## bromellite (BeO), point defect N_{O}, at the chemical potential limit most favorable to the defect
r²SCAN with HSE06 band edges results
formation energy with the Fermi level at midgap: 0.68 eV